DFT results

r2SCAN+rVV10 predicts that PmPo(100) covered by Na(100) has a work of separation of 0.408 J m⁻², a closest atomic contact across the interface of 3.07 Å and a Φ(Na) − Φ(PmPo) of -0.686 eV. r2SCAN+rVV10 predicts that Cu(111) covered by ThSe(100) has a work of separation of 1.98 J m⁻², a closest atomic contact across the interface of 2.66 Å and a Φ(ThSe) − Φ(Cu) of -2.36 eV. r2SCAN+rVV10 predicts that F-43m GaAs(110) on Fdd2 Sr3As4(010) has a work of separation of 0.723 J m⁻², a closest atomic contact across the interface of 2.51 Å and an interface dipole potential of 1.31 eV. r2SCAN+rVV10 predicts that Ia-3 Y2O3(110) on R3m InSe(0001) has a work of separation of 0.371 J m⁻², a closest atomic contact across the interface of 2.83 Å and an interface dipole potential of -0.368 eV. r2SCAN+rVV10 gives CuGaSe2(110) covered by Cu3NbSe4(110) a work of separation of 0.664 J m⁻², a closest atomic contact across the interface of 2.31 Å and an interface dipole potential of -0.184 eV. r2SCAN+rVV10 gives Fm-3m YN(100) on P63/mmc InGaO3(0001), fit 2 a work of separation of 1.29 J m⁻², a closest atomic contact across the interface of 1.97 Å and an interface dipole potential of -1.05 eV. r2SCAN+rVV10 gives CuInSe2(110) covered by LiAlGe(110) a work of separation of 1.52 J m⁻², a closest atomic contact across the interface of 2.38 Å and an interface dipole potential of -0.592 eV. r2SCAN+rVV10 gives GaAs(111)A covered by CaF2(111), fit 3 a work of separation of 0.744 J m⁻², a closest atomic contact across the interface of 2.11 Å and an interface dipole potential of -1.05 eV. r2SCAN+rVV10 gives Sr3SiO(010) covered by SrO(100) a work of separation of 0.863 J m⁻², a closest atomic contact across the interface of 2.37 Å and an interface dipole potential of -0.838 eV. r2SCAN+rVV10 gives R-3m NaRhO2(0001) on P-3m1 ZrS2(0001) a work of separation of 0.921 J m⁻², a closest atomic contact across the interface of 2.81 Å and an interface dipole potential of -3.74 eV. r2SCAN+rVV10 gives TiO2(100) (P4_2/mnm) covered by RbSmO2(0001), fit 2 a work of separation of 0.470 J m⁻², a closest atomic contact across the interface of 2.96 Å and an interface dipole potential of -3.77 eV. r2SCAN+rVV10 gives P42/mnm TaO2(100) on Pm-3m NbIr3(111) a work of separation of 3.10 J m⁻², a closest atomic contact across the interface of 2.03 Å and a Φ(TaO2) − Φ(NbIr3) of -0.497 eV.